First-principles data

The (010) surface of MgCd3S2Te2 (space group Cm) (8.7 Å film) was studied in HSE, where its conduction band minimum below the vacuum level equals 3.56 eV.
Within PBEsol+D3(BJ), Ag2HgSiS3Se (space group Cm) is found to have a theoretical largest spacing between adjacent energy levels near the Fermi level of 0.272 eV and a theoretical occupied-unoccupied gap of 0.272 eV.
Within r²SCAN+rVV10, Ru2Ir3Co2 (space group C2/m) is found to have a net spin moment of 0.58 μ_B/atom.
Within MS1, a GaKPo2(101) slab (space group I4/mcm, No. 140) (8.2 Å film) is found to have a conduction band minimum below the vacuum level of 3.36 eV.